Computed values

compound & system & method & remark & vertical photoionization energy (electron release from charge -2) [eV] & vertical emission energy if radiative (hole capture at charge -2) [eV] \\
\hline
germanium & silver substitutional, overall spin moment 2 μB when the defect charge is -1, 1 μB when it is -2 & r2SCAN meta-GGA & the spin is unsure; such energies were too low in their lab check & 0.05 & 0.39 \\